Computed values

At the r²SCAN+rVV10 level, bilayer MgAl2Te4 (remark: this method failed a lab check: work of separation) shows a reversible work of separation per unit interface area of 0.227 J/m2.
According to r²SCAN+rVV10, Ccce AuSn4(001) on Pbam Ca2SnO4(010) (remark: this method failed a lab check: work of separation) has a work of separation (WoS) of 1.04 J/m2.
According to r²SCAN, the interface between Ga3Mo and Al2O3 (remark: a learned potential made the glass) has a Φm,vac (separated metal slab) of 4.302 eV and an unrelaxed Wad of 0.677 J/m2.
At the r²SCAN level, Sb in place of Si at the interface of C54-TiSi2(311) on Si(111) (0.43×10¹⁴ per cm²) (remark: the contact is strongly strained; the reference site may not be converged; an idealized interface; this method failed its lab check) shows an impurity energy at the interface relative to the Si interior of -0.79 eV and a dopant segregation energy, C54 TiSi2 bulk to interface of -0.55 eV.
According to r²SCAN+rVV10, P-3m1 La2O3(0001) on I41/amd Mo2N(101) (remark: this method missed its lab check) has an out-of-plane high-frequency dielectric constant of the film of 4.42.
According to r²SCAN+rVV10, a W(110) coating on CaWO4(001) has an interfacial separation of 1.68 Å.
At the r²SCAN level, the GaN–Sn0.5Ti0.5O1.45N0.36 interface (remark: a learned potential made the glass) shows a mass density of the insulator of 4.715 g cm⁻³ and a high-frequency dielectric constant of the insulator of 5.062.
According to r²SCAN+rVV10, an Os(0001) coating on HfSiO4(100) (remark: this method failed a lab check: a work of adhesion's change between two substrates) has an interfacial cleavage energy of 1.24 J/m2, a W_adh (upper limit 2 × metal surface energy) of 1.24 J/m2 and a contact angle θ of 131 deg.
At the r²SCAN with HSE06 band edges level, the interface between crystalline W3AlN4 and ZrO2 (remark: a learned potential made the glass; doubtful) shows an EF − Ev at the interface of 3.729 eV.
At the r²SCAN+rVV10 level, tetragonal ZrO2(001) grown on tetragonal MoO2(001) (remark: this method missed its lab check) shows an out-of-plane static dielectric constant of the film material (bulk value) of 18.1 and a bulk high-frequency dielectric constant of the film material along the film normal of 4.73.
At the HSE06 with spin–orbit coupling level, the junction between Mg0.125Cd0.1875Zn0.6875O and Mg0.25Cd0.0625Zn0.6875O grown on Cd0.1875Zn0.8125O(0001) shows a CBO (Mg0.25Cd0.0625Zn0.6875O relative to Mg0.125Cd0.1875Zn0.6875O) of 0.431 eV, a computed energy gap of Mg0.125Cd0.1875Zn0.6875O of 2.283 eV and a computed energy gap of Mg0.25Cd0.0625Zn0.6875O of 2.888 eV.
According to r²SCAN+rVV10, hexagonal C(0001) grown on cubic LaP(100) (remark: this method failed a lab check: work of separation) has a work of separation (WoS) of 0.38 J/m2.
At the r²SCAN+rVV10 level, the VS2/single-layer PdSe2 junction shows a work per unit area to rigidly separate the interface of 0.291 J/m2, an interfacial spacing of 3.113 Å, a contact work function of 5.667 eV and a vacuum-level shift ΔE_vac upon sheet adsorption of -0.294 eV.
According to r²SCAN, the interface of C49-TiSi2(021) on Si(110) (remark: an idealized interface; this method failed its lab check) has a ΦBn of 0.41 eV and a SBH for holes of 0.37 eV.
At the r²SCAN with HSE06 band edges level, Mg3La deposited on AlGaN2(000-1) (remark: this method failed its lab check) shows an Ec − EF at the interface of 1.45 eV and an EF − Ev at the interface of 2.73 eV.
At the HSE06 with r²SCAN's spin-orbit shift level, PtTeS on MoSeS shows a computed energy gap of MoSeS of 1.938 eV and a computed energy gap of PtTeS of 1.230 eV.